Relaxed structures from a DFT study of the gas-phase oxidative addition Ir(CH2CHCH2)(CO)3 + SiH4 → IrH(CH2CHCH2)(SiH3)(CO)3

They can include metastable forms and fragments. Learned potentials proposed many of the starting structures.

A free molecule (6 C, 9 H, 1 Ir, 3 O and 1 Si atoms, singlet), relaxed in ωB97X-D3(BJ):
20
pbc="F F F"
Ir 1.185 -0.081 0.374
C -2.83 -0.312 0.39
H -3.606 -0.564 1.118
H -2.979 0.594 -0.21
C -1.742 -1.076 0.232
H -1.643 -1.972 0.863
C -0.61 -0.804 -0.702
H -0.336 -1.728 -1.236
H -0.92 -0.072 -1.463
C 2.317 -0.646 -1.075
O 2.976 -0.946 -1.95
C 1.331 -1.727 1.454
O 1.415 -2.674 2.075
C 0.099 0.914 1.62
O -0.531 1.534 2.33
H 2.506 0.605 1.072
Si 0.907 1.909 -0.984
H -0.448 2.49 -0.771
H 1.897 2.983 -0.706
H 1.01 1.574 -2.431

A free molecule (6 C, 9 H, 1 Ir, 3 O and 1 Si atoms, singlet), relaxed in ωB97X-D3(BJ):
20
pbc="F F F"
Ir -0.455 0.415 0.918
C 1.435 -2.288 -1.345
H 0.706 -2.228 -2.162
H 1.953 -3.242 -1.207
C 1.686 -1.237 -0.557
H 2.433 -1.356 0.241
C 1.024 0.102 -0.644
H 1.769 0.904 -0.555
H 0.554 0.207 -1.635
C -1.46 -1.056 0.072
O -2.019 -1.861 -0.499
C 0.702 -0.554 2.216
O 1.392 -1.044 2.971
C -1.812 1.062 2.15
O -2.602 1.506 2.835
H 0.391 1.749 1.271
Si -1.282 1.965 -0.724
H -2.309 2.904 -0.187
H -0.183 2.792 -1.287
H -1.922 1.26 -1.873

A free molecule (6 C, 9 H, 1 Ir, 3 O and 1 Si atoms, singlet), relaxed in ωB97X-D3(BJ):
20
pbc="F F F"
Ir -0.713 0.525 0.693
C 0.491 -1.909 -2.264
H 1.231 -1.205 -2.664
H 0.035 -2.609 -2.971
C 0.168 -1.916 -0.966
H -0.575 -2.65 -0.623
C 0.717 -0.991 0.074
H 1.633 -0.52 -0.315
H 1.003 -1.554 0.973
C -2.126 -0.871 0.789
O -2.904 -1.687 0.914
C -1.69 2.012 1.475
O -2.201 2.896 1.974
C -0.779 1.074 -1.202
O -0.726 1.395 -2.289
H -0.301 0.103 2.199
Si 1.324 1.765 1.004
H 2.332 0.97 1.754
H 1.134 3.045 1.746
H 1.948 2.128 -0.302
